Simulation summary

Si(100)-(2×1), with one H on each dimer atom, band of the bend of SiH bonded to three Si (4 modes per cell) at the reacting site after the step Si-H* + Si(nPr)Cl3 → Si-Si(nPr)Cl2* + HCl, 1.2 nm² cell; GGA-PBEsol (remark: not checked against measurements; the product may have lower forms); infrared intensity (per cell, field normal to the surface) 0.2 km/mol